Simulation summary

formula & symmetry & case & functional & remark & result \\
\hline
α-quartz SiO$_2$(0001) with a geminal silanol surface concentration of 9.7 × 10¹⁴ cm⁻² & - & Mo atom (bonded to O and 4 Cl, and to O of the surface) of intact adsorbed MoOCl4, θ = 0.70 nm⁻² & r²SCAN on r²SCAN+rVV10 geometries & less sure, as electrons probably drifted into a level that the hole pulls down & final-state Bader charge of Mo, including the core-hole charge 2.05 e; Bader electron gain ΔN of the adsorbate in response to core ionization (overestimates the transferred charge) 0.17 \\
Si & Fd-3m & ordered Sn-for-Si substitution (1 per 32 Si sites), cell formula Si$_{31}$Sn, SG I-43m, charge 0, shear plane (111), shear direction [11-2], other σ$_{ij}$ = 0 & DFT-r2SCAN & - & length of the most stretched Si–Sn bond at 17.5% shear strain 2.579 Å; length of the most stretched Si–Sn bond at 21% shear strain 2.590 Å; length of the most stretched Si–Sn bond at 24.5% shear strain 2.602 Å; length of the most stretched Si–Sn bond at 28% shear strain 2.616 Å; length of the most stretched Si–Sn bond at 31.5% shear strain 2.635 Å; length of the most stretched Si–Sn bond at 35% shear strain 2.659 Å \\
TaF5 adsorbed on amorphous Al2O3 with 7.2 OH per nm² & - & coverage 0.90 per nm², intact & r²SCAN+rVV10 & one small patch, and a learned potential made the glass; the surface is metastable, as it has a lower form; a bond of the surface opens & d$_{min}$(Ta_ads-O_surf) 2.21 Å; d$_{min}$(F_ads-Al_surf) 1.79 Å; smallest H-acceptor separation among surface-donated O-H···F hydrogen bonds 1.96 Å; largest-magnitude change in Ta-F bond length on adsorption (signed) 0.277 Å \\
zinc-blende GeSi & F-43m & interstitial H, ordered model, charge +1 & DFT-r2SCAN & - & d$_{NN}$(H–Si) 1.56 Å; d$_{NN}$(H–Ge) 1.68 Å; distance from H to each of its 2nd to 4th closest Ge neighbours 3.10 Å; distance from H to each of its 2nd to 4th closest Si neighbours 3.14 Å \\
amorphous Ga-Zn oxide (Ga:Zn = 1:1) & - & O atom (bonded to 2 Ga and 1 Zn; 2.74 Å from the defect) at an O vacancy (charge 0; the missing O was bonded to 2 Ga and 2 Zn; nearest metals Zn at 1.7 Å, Ga at 1.8 Å, Ga at 1.8 Å, Zn at 2.6 Å and Zn at 3.1 Å) & HSE06 on r²SCAN geometries & such values missed their lab check; a learned potential made the glass; the sign means little, as η is near 1 & C_Q(¹⁷O) -4.54 MHz \\
chromium–thallium neutral-atom pair in isolation & - & most stable electronic state found within the spin-unrestricted approach & scalar-relativistic Hartree-Fock & unlike r2SCAN's & N$_α$ − N$_β$ at R = 2.4 Å 7; N$_α$ − N$_β$ at R = 2.6 Å 7 \\
Sc$_2$O$_3$ bulk phase & Ia-3 & etch reaction 1/2 Sc2O3(s) + 3 HCOOH(g) → Sc(HCOO)3(g) + 1.5 H2O(g) & ωB97M-V//r²SCAN+rVV10 & only r2SCAN+rVV10 has a lab check's verdict & overall reaction energy per removed atom 0.82 eV \\
wurtzite-structure GaN with 8.33% of its cation sites occupied by Gd & - & (0001) film, equibiaxial strain +3%, one SQS realization, cell contents Ga$_{44}$Gd$_4$N$_{48}$ & r²SCAN+rVV10 & - & unit-cell volume per cation site 24.62 Å³; axial ratio 1.537; average internal structural parameter u 0.3878; mean in-plane stress (tensile positive) 10.4 GPa \\
the reaction Al(CH3)3* → Al(CH3)2* + CH3* on Al-terminated θ-CuAl2(001) precovered with 1.6 hfac per nm² & - & 1.83 nm² cell, hfac: hexafluoroacetylacetonate & rev-vdW-DF2 & this method missed its lab check on clean surfaces' barriers; the barrier may be far too high, as the path may not begin at the reactant's lowest pose; the surface itself rearranges; the layer rearranges into a higher form than its reference, and a lower one may exist & TS energy vs. gas-phase reactant -0.62 eV \\
a-InGaZnO$_4$ & - & O atom (bonded to 2 In, 1 Ga and 1 Zn; 3.21 Å from the defect) at an O vacancy (charge 0; the missing O was bonded to 1 In, 1 Ga and 1 Zn; nearest metals In at 1.8 Å, Zn at 1.9 Å, Ga at 2.3 Å, In at 2.9 Å and In at 3.5 Å) & DFT-r2SCAN & not checked against measurements; a learned potential made the glass; with the core hole its sign may differ & initial-state O 1s core-level shift (CLS) from the mean O binding energy in the defect-free film 0.37 eV; initial-state O 1s core-level shift (CLS) from the same atom's binding energy in the pristine structure -0.18 eV \\
hydroxylated (-111) surface of monoclinic HfO$_2$ with 2.3 terminal and 2.3 bridging OH groups per nm² & - & surface Hf atom (bonded to 6 O and H; 1.6 Å below the adsorbate-free surface's top heavy atom) beside the adsorbed product of the step O-Hf(NEtMe)3* → O-HfH(NEtMe)2* + MeN=CHMe (earlier: Hf(NEtMe)4 binds at O-H and loses NEtMe as HNEtMe), θ = 0.76 nm⁻² & PBEsol ΔSCF on r²SCAN+rVV10 geometries & its lab check passed, but had no case like this; its calibration, in a metal, may not carry over; the product may have lower forms; less sure for a transition metal in a compound & Hf 4f7/2 core ionization energy (relative to the vacuum level of the surface with no adsorbate, calibrated using one experimental peak) 20.92 eV \\
non-crystalline In-Ga oxide of metal composition In:Ga = 1:1 & - & O atom (neighbours Ga at 1.84 Å (which has 4 O), Ga at 1.89 Å (4 O), In at 2.23 Å (5 O); 2.31 Å from the defect) at interstitial H (charge -1; as H on metal; nearest metals Ga at 1.6 Å, In at 1.8 Å, Ga at 3.3 Å, In at 3.3 Å and In at 3.5 Å) & DFT-r2SCAN & not checked against measurements; a learned potential made the glass; usually not the lowest form at this charge; includes a lasting rearrangement of the glass; without the cell's charged background, about 0.2 eV higher per unit of positive charge; with the core hole its sign may differ & initial-state O 1s core-level shift (CLS) from the mean O binding energy in the defect-free film -0.21 eV; initial-state O 1s core-level shift (CLS) from the same atom's binding energy in the pristine structure -0.60 eV \\